Simulation summary

HSE run on α-quartz SiO2 [P3221], vacancy of O next to a vacancy of Si, charge -1, spin 1/2, about C1 symmetry, nucleus: O with 2 Si at 1.60 to 1.65 Å, 5.05 Å from the atom with the most spin finished: principal ¹⁷O hyperfine value (smallest in size) = -9.17 MHz, principal ¹⁷O hyperfine value (middle in size) = -9.30 MHz, principal ¹⁷O hyperfine value (largest in size) = -19.7 MHz, core-polarization part of the isotropic ¹⁷O hyperfine coupling = 2.48 MHz